We ran RPBE-D3//r2SCAN+rVV10 on Hf(OEt)4 adsorbed on 4H-SiC(0001), with one OH on each top Si atom (molecularly adsorbed at 0.56 per nm²) (remark: not checked against measurements; an idealized termination; counts from the monomer, though the vapour can be largely dimers; at best metastable, as a reacted form is lower in r2SCAN+rVV10) and found that its adsorption energy, defined as E(adsorbate/surface) − E(surface) − E(free adsorbate) is -0.87 eV.

We ran r2SCAN+rVV10 on MeOH adsorbed on bare Si(100), with buckled dimers (p(2×2)) (molecularly adsorbed at 0.85 per nm²) (remark: this method missed its lab check) and found that its adsorption energy, defined as E(adsorbate/surface) − E(surface) − E(free adsorbate) is -1.21 eV.

When SiH2I2 adsorbed on α-cristobalite SiO2(101) with 2.4 OSiMe3 and 2.4 OH per nm² (coverage 0.61 per nm², intact) is calculated with ωB97M-V//r2SCAN+rVV10 (remark: not checked against measurements; one of several forms of this termination), the adsorption energy, defined as E(adsorbate/surface) − E(surface) − E(free adsorbate) is -0.56 eV.

When hydrogen adatom on a clean iridium (111) surface (areal density of adsorbates: 0.98 nm⁻²) is calculated with vdW-DF2 (remark: the same calculation in r2SCAN+rVV10 missed its lab check), the adsorption energy, defined as E(adsorbate/surface) − E(surface) − E(free adsorbate) is -2.71 eV and the adsorption energy relative to ½ H2 is -0.26 eV.